Computed values

| Formula | Case | Method | Remark | Result |
|---|---|---|---|---|
| amorphous indium gallium zinc oxide with an atomic ratio of In:Ga:Zn = 3:1:1 | Zn atom (bonded to 4 O; 3.49 Å from the defect) at an O vacancy (charge +2; the missing O was bonded to 3 In; nearest metals In at 2.1 Å, In at 2.2 Å, In at 2.3 Å, In at 3.2 Å and In at 3.3 Å) | LAK on r²SCAN geometries | such values missed their lab check; a learned potential made the glass | ⁶⁷Zn C_Q 25.2 MHz |
| reduced-density amorphous InGaZnO₄ (ρ = 5.24 g cm⁻³) | Zn atom (bonded to 4 O; to 3 O without the defect; 3.75 Å from the defect) at interstitial H (charge -1; as H on metal; nearest metals Ga at 1.5 Å, Ga at 2.8 Å, Zn at 3.0 Å, Ga at 3.1 Å and Zn at 3.7 Å) | DFT-r2SCAN | such values missed their lab check; a learned potential made the glass; usually not the lowest form at this charge | ⁶⁷Zn C_Q 47.9 MHz; quadrupole asymmetry parameter η 0.26 |